Simulation summary

According to MS2, a Pt dopant on a Ni site in Pt2Mo-type VNi2 (dopant: Pt, 25%) has a density of electronic states g(E) within roughly 0.4 eV on either side of the Fermi level of 0.773 states/eV per atom.